According to r2SCAN+rVV10, Cs4Au6S5 (P31m) (remark: without LO-TO splitting) has a highest optical phonon frequency at Γ of 353 cm^-1.

At the r2SCAN level, CaAu2F8 (I422, tetragonal) shows a static εr of 4.7.

At the r2SCAN+U level, Mn5CrO8 (C2/m) shows an ω_max of 671 cm^-1, a highest long-wavelength LO phonon frequency ωLO of 671 cm^-1, a phonon band centre of 361 cm^-1, a Debye temperature θD from the average phonon frequency of 693 K, a maximum phonon gap width Δω_max of 0 cm^-1 and a zero-point vibrational energy of 67.2 meV/atom.

At the r2SCAN+U level, tavorite-type ferric hydroxysulfate shows a H–O nearest-neighbor distance of 0.97 Å, a S–O nearest-neighbor distance of 1.47 Å and a Fe–O nearest-neighbor distance of 1.96 Å.